Calculated properties

Measurements on unstrained SiC (α, P63mc) find a band gap of 3.1 eV (0 K). HSE06@PBE predicts that 18H-SiC (P3m1) (+2% biaxial strain in the (11-20) plane) has a calculated E_gap of 2.73 eV.
HSE06@PBE predicts that sinoite (disilicon dinitride oxide) (at 4 GPa) has a calculated E_gap of 6.82 eV.
PBE predicts that YBiSc2In2N6 (C2) (at 2 GPa) has a calculated E_gap of 1.37 eV.
LDA gives ordered Mo0.5W0.5Te2 (P-6m2) a calculated E_gap of 0.68 eV.
HSE06@PBE predicts that MgCd3S2Se2 (Amm2) has a calculated E_gap of 2.05 eV.
WC predicts that ordered Hf0.5Zr0.5Si0.5Ge0.5 (Pm) (+2% biaxial strain in the (001) plane) has a calculated E_gap of 0.00 eV.
PBE predicts that MnFe5Sn2Ge2 (Cm) (+2% uniaxial strain along [100]) has a calculated E_gap of 0.00 eV.
HSEsol gives CdSn5S6 (Pm) (-1.5% biaxial strain in the (010) plane) a calculated E_gap of 1.00 eV.
PBE0 gives AgCu3O2 (R-3m) a calculated E_gap of 2.52 eV.
HSE06@PBE predicts that GeSi9 (Cm) (at 6 GPa) has a calculated E_gap of 1.01 eV.
HSE06@PBE predicts that Si2GeO6 (C222) (+2% biaxial strain in the (001) plane) has a calculated E_gap of 6.30 eV.
WC gives ordered Sc0.5Ga0.5N (P-3m1) (on the lattice of ScInN2) a calculated E_gap of 0.37 eV.
r2SCAN predicts that NbPt2SeTe5 (P3m1) has a calculated E_gap of 0.00 eV.
LDA predicts that L12 Pt3Mn (on the lattice of Pt3Zn) has a calculated E_gap of 0.00 eV.
In experiments on HfO2 (monoclinic, P21/c), the band gap is 6.0 eV (approximate). SCAN gives hafnium oxide (C2/m) a calculated E_gap of 5.43 eV.
LDA predicts that lithium hydride (Fm-3m) (+2% uniaxial strain along [111]) has a calculated E_gap of 2.55 eV.